Task: estimate the PBEsol result for a neutral Bi-on-Te antisite (3-fold site) in a sheet of Bi2Sb2Se3Te3 (20-atom cell).
Answer: net spin moment of the cell 0.991 μB and largest spin moment on one atom 0.163 μB

Q: What does PBEsol give for a neutral H vacancy in SrHOI (C2/m) (32-atom cell)?
A: The net spin moment of the cell is 1 μB and the largest spin moment on one atom is 0.580 μB.